compound	system	functional	remark	C 1s XPS peak shift on the binding-energy scale, referenced to the C site bonded to 3 H and N in the gas-phase ZrCp(NMe2)3 precursor [eV]
amorphous HfO<sub>2</sub> surface with OH at an areal density of 6.7 nm⁻²	C atom (in C9H17N2Zr; bonded to 3 H and N; C-N 1.46 Å; one of 3 alike) of the adsorbed product of the step O-H* + ZrCp(NMe2)3 → O-Zr(C5H5)(NMe2)2* + HNMe2, adsorbed at a surface density of 0.84 × 10¹⁴ per cm²	HSE06 ΔSCF on r2SCAN+rVV10 geometries	not checked against measurements; one small patch, and a learned potential made the glass; the product may have lower forms	-1.10